Within DFT-r2SCAN, an O vacancy with added F near the interface of amorphous SiO2 on amorphous InGaZnO4 (model 2) (5.7 Å into the amorphous SiO2 from interface 1) (remark: one site in one model; one charge is only metastable; the same calculation in HSE06 missed its lab check) is found to have a +1/0 CTL referenced to the VBM of amorphous InGaZnO4 of 2.75 eV.
Within DFT-r2SCAN, O-deficient site (V_O) with added N close to the a-Al2O3/a-InGaZnO4 interface (distance from interface 1 into the amorphous InGaZnO4: 2.4 Å) (remark: one site in one model; the glass itself may hold the carrier; a nearby site is lower; a lower state of another sort isn't counted; includes a wider rearrangement of the stack; its depth differs with its charge; the same calculation in HSE06 missed its lab check) is found to have a +3/+2 CTL referenced to the VBM of amorphous InGaZnO4 of 0.88 eV.